DFT (r2SCAN) gives the (011) surface of KClO3 in Pnma (ending in O over K, from the bulk band edges) an ionisation energy of 6.88 eV.
hybrid DFT (HSE06) predicts that Ni migration by the interstitial mechanism in YF3 in Pnma (orthorhombic, charge 0) has a ΔE$_m$ ([0 1 0] direction) of 0.69 eV.
r²SCAN with HSE06 band edges gives F on O's site in SrO2 in C2/c a donor level (+1/0) above E$_v$ of 1.08 eV, a donor level (+1/0) below E$_c$ of 4.09 eV, an acceptor level (0/-1) above E$_v$ of 1.73 eV and an acceptor level (0/-1) below E$_c$ of 3.45 eV.
r²SCAN with HSE06 band edges predicts that N replacing Se in Mg$_5$SeS$_4$ in I4/mmm (remark: further charges may be stable) has an E$_{ZPL}$ (electron capture, initial charge 0) of 2.85 eV, a reorganisation energy λ for electron capture by a centre of charge 0 of 0.53 eV, an average phonon energy for electron capture in charge state 0 of 38 meV, a lower bound on the Huang–Rhys factor S for electron capture in charge state 0 of 13.8, a classical activation energy for non-radiative electron capture by a centre of charge 0 of 2.56 eV and a luminescence peak if a centre of charge 0 captures an electron radiatively of 2.33 eV.
DD-RSH-CAM gives the O self-interstitial in anatase (TiO$_2$) (remark: further charges may be stable) a luminescence band width at 300 K for capture of an electron by the defect with charge +3 of 0.91 eV.
r²SCAN with HSE06 band edges predicts that F on S's site in Zn3P2S8 in P-4n2 (site 8i at 0.03 0.24 0.37, in the growth that favours it most) has a ΔH$_f$ (E$_F$ = E$_{VBM}$ + E$_g$/2) of 1.47 eV.
DFT (r2SCAN) gives a random alloy of Mn0.5Zn0.5Ni in Pm-3m an E$_f$ of -0.26 eV per atom.
DFT (r2SCAN) gives a L12 Ir$_3$Zr(100) slab in Pm$\bar{3}$m (terminated by ZrIr over 2 Ir) an E$_{vac}$ − E$_F$ of 4.69 eV.
r²SCAN with HSE06 band edges predicts that a Sc-on-Cu antisite defect in rhombohedral ScCuO$_2$ has a zero-phonon line for hole capture in charge state +1 of 2.13 eV, a Franck–Condon shift for hole capture at charge +1 of 0.57 eV, a mean phonon energy ħω for hole capture at q = +1 of 52 meV, a classical hole capture barrier (q = +1) of 1.07 eV, an emission peak energy for radiative hole capture in charge state +1 of 1.56 eV and a full width at half maximum of the emission band at 300 K for hole capture at charge +1 of 0.46 eV.
r²SCAN+U predicts that a randomly mixed alloy of Mn$_x$Fe$_{1-x}$SiO$_3$ (x = 0.75) in P2$_1$/c has a volume per atom of 11.4 Å3/atom.
r²SCAN with HSE06 band edges gives Ti replacing Si in zircon-type HfSiO$_4$ (remark: further charges may be stable) a number of unpaired spins in charge state 0 of 0.00, a number of unpaired spins in charge state -1 of 1 and a number of unpaired spins in charge state -2 of 2.
hybrid DFT (HSE06) predicts that a (110)-oriented surface of malayaite (SnCaSiO$_5$) (terminated by O over CaSiO, from the bulk band edges) has a CBM depth below vacuum of 3.18 eV.
hybrid DFT (HSE06) gives C replacing O neighboring Zr replacing Si in α-quartz SiO$_2$ (remark: C_O–Zr_Si(+2) may not be converged; the host may rearrange around C_O–Zr_Si(+1)) a double donor level (+2/+1) above E$_v$ of 2.42 eV and a double donor level (+2/+1) below E$_c$ of 5.36 eV.
r²SCAN+rVV10 with HSE06 band edges predicts that a vacancy on the Al sublattice in AlTbSr$_2$Se$_5$ in Cmc2$_1$ (remark: further charges may be stable; 4f levels left out) has a transition level (+1/-1) above E$_v$ of 0.89 eV, a transition level (+1/-1) below E$_c$ of 1.57 eV, a triple acceptor level (-2/-3) above E$_v$ of 1.88 eV and a triple acceptor level (-2/-3) below E$_c$ of 0.58 eV.
DFT (r2SCAN) predicts that a Bi$_4$O$_4$Se$_3$(102) slab in Amm2 (terminated by O over Bi and, on the other side, terminated by O over BiSe) has a surface energy γ̄ (mean of top and bottom surfaces) of 0.34 J/m2 and a mean tensile surface stress τ (in-plane average) of 0.1 N/m.
r²SCAN+rVV10 with HSE06 band edges predicts that Al replacing Zn in ZnTmCsTe$_3$ in Cmcm (at the chemical potential limit most favorable to the defect) has an E$_{form}$ at the VBM (q = +1) of -0.85 eV and an E$_{form}$ at the VBM (q = -1) of 3.00 eV.